Calculated properties

gaseous SnH3(SMe), name: trihydrido(methanethiolato)tin by B2GP-PLYP-D3(BJ)//ωB97X-D3(BJ) (remark: not checked against measurements) → vertical ionization energy 8.85 eV, adiabatic ionization energy 8.51 eV, adiabatic electron affinity 0.14 eV, anion vertical detachment energy 1.51 eV